crystal  case  functional  remark  result
PH<sub>3</sub> adsorbed on GaN(0001) with 3/4 of the surface Ga atoms capped by H  molecularly adsorbed at 0.95 per nm²  RPBE-D3//r2SCAN+rVV10  not checked against measurements; the slab has an unscreened polarization field  E<sub>ad</sub> (negative values indicate attraction to the surface) -1.16 eV
Al(MeCp)(CH3)2 adsorbed on Al-terminated D023-ZrAl3(110)  -  rev-vdW-DF2  this method missed its lab check; some starts fell apart, so it may be short-lived  adsorption energy, with more negative values meaning stronger binding -1.58 eV; formation energy w.r.t. Al(s) + CH<sub>4</sub>(g) + H<sub>2</sub>(g) 6.03 eV
SiCl<sub>4</sub>* on iPr-amd-precovered Si-terminated CoSi<sub>2</sub>(111) (1.3 iPr-amd per nm²)  1.49 nm² cell, iPr-amd: N,N'-diisopropylacetamidinate  RPBE//rev-vdW-DF2  the same calculation in rev-vdW-DF2 missed its lab check on clean surfaces  adsorption energy, with more negative values meaning stronger binding 0.27 eV
SiHCl<sub>3</sub> on bare C-type (bixbyite) In<sub>2</sub>O<sub>3</sub>(111)  molecularly adsorbed at 0.56 per nm²  RPBE-D3//r2SCAN+rVV10  not checked against measurements; at best metastable, as a reacted form is lower in r2SCAN+rVV10  E<sub>ad</sub> (negative values indicate attraction to the surface) -0.82 eV
Sc(MeCp)3 adsorbed on α-cristobalite SiO2(101) with 4.9 single silanols per nm²  molecularly adsorbed at 0.61 per nm²  rev-vdW-DF2//r2SCAN+rVV10  the same calculation in r2SCAN+rVV10 missed its lab check; partly dissociated, with a bond stretched by over 18%  E<sub>ad</sub> (negative values indicate attraction to the surface) -1.08 eV
CH4 adsorbed on Si-terminated PtSi(011) (axes b < a < c) precovered with 3.8 CH3 per nm²  in-plane cell area 1.58 nm²  optB88-vdW//rev-vdW-DF2  the same calculation in rev-vdW-DF2 missed its lab check on clean surfaces  adsorption energy, with more negative values meaning stronger binding -0.23 eV; change in adsorbate binding energy from the clean surface (positive = weakened, negative = strengthened) -0.04 eV
H2 adsorbed on Al/Ir-terminated IrAl(110) precovered with 7.8 Cl per nm²  1.02 nm² cell  rev-vdW-DF2  this method missed its lab check on clean surfaces  adsorption energy, with more negative values meaning stronger binding -0.05 eV
acetylacetone (enol) adsorbed on hydroxylated monoclinic ZrO2(-111), with 2.3 terminal OH, 2.3 bridging OH and 2.3 H2O per nm²  coverage 0.75 per nm², intact  ωB97M-V//r2SCAN+rVV10  not checked against measurements; at best metastable, as a reacted form is lower in r2SCAN+rVV10  E<sub>ad</sub> (negative values indicate attraction to the surface) -1.32 eV
CH3 adsorbed on Si-terminated C54-TiSi2(111) precovered with 8.8 Br per nm²  1.36 nm² cell  RPBE//rev-vdW-DF2  the same calculation in rev-vdW-DF2 missed its lab check on clean surfaces; the surface itself rearranges; the layer rearranges into a lower form than its reference; the search may have missed a lower arrangement of the layer; may include a further rebuilding of the surface; the layer is metastable  adsorption energy, with more negative values meaning stronger binding -1.54 eV; change in adsorbate binding energy from the clean surface (positive = weakened, negative = strengthened) 0.17 eV
SiHMe3 adsorbed on bare wurtzite ZnO(10-10)  molecularly adsorbed at 0.75 per nm²  HSE06-D3//r2SCAN+rVV10  not checked against measurements; at best metastable, as a reacted form is lower in r2SCAN+rVV10  E<sub>ad</sub> (negative values indicate attraction to the surface) -0.98 eV
CH<sub>3</sub>CH<sub>2</sub>OH adsorbed on Ru(0001) precovered with trimethylenemethane at 2.9 per nm²  1.02 nm² cell, tmm: trimethylenemethane  RPBE//rev-vdW-DF2  the same calculation in rev-vdW-DF2 missed its lab check on clean surfaces  adsorption energy, with more negative values meaning stronger binding 0.09 eV
SiH<sub>2</sub>Cl<sub>2</sub> adsorbed on fluorinated α-Al<sub>2</sub>O<sub>3</sub>(1-102) with 8.2 terminal F and 8.2 bridging F per nm²  molecularly adsorbed at 0.82 per nm²  r2SCAN+rVV10  not checked against measurements; the surface is metastable, as it has a lower form  E<sub>ad</sub> (negative values indicate attraction to the surface) -0.32 eV
CpH on Rh(100)  -  optB88-vdW//rev-vdW-DF2  the same calculation in rev-vdW-DF2 missed its lab check  adsorption energy, with more negative values meaning stronger binding -2.53 eV; energy of formation from CH<sub>4</sub>(g) and H<sub>2</sub>(g) 3.45 eV
CO on the Al/Co-terminated (110) surface of CoAl at an initial Al(CH<sub>3</sub>) coverage of 6.6 nm⁻²  in-plane cell area 0.91 nm²  optB88-vdW//rev-vdW-DF2  the same calculation in rev-vdW-DF2 missed its lab check on clean surfaces  adsorption energy, with more negative values meaning stronger binding -1.66 eV; change in adsorbate binding energy from the clean surface (positive = weakened, negative = strengthened) 0.57 eV
Al(CH<sub>2</sub>CHCH<sub>2</sub>)I<sub>2</sub> adsorbed on the Al-terminated NiAl(100) surface  -  rev-vdW-DF2  this method missed its lab check  adsorption energy, with more negative values meaning stronger binding -3.76 eV; formation energy ΔE<sub>f</sub> with respect to solid aluminum and gaseous CH<sub>4</sub>, HI and H<sub>2</sub> -2.30 eV
Ti(CH3)Cl3 adsorbed on Al-terminated γ-TiAl(110) precovered with 17.5 Al per nm²  in-plane cell area 1.37 nm²  rev-vdW-DF2  this method missed its lab check on clean surfaces  adsorption energy, with more negative values meaning stronger binding -0.46 eV